Crystal & Case & Theory & Remark & Result \\
\hline
tetragonal molybdenum(IV) oxide & (0 0 1) surface, 6.4 Å thick film & GGA-PBE & doubtful: a missing or small moment may come from starting with too little spin, or none & surface energy σ 0.98 J/m² \\
Sn (elemental tin) & (100) surface slab, ≈9-Å-thick layer & GGA-PBE & - & electronic density of states near the Fermi level (within about 0.2 eV) 0.485 states/eV per atom \\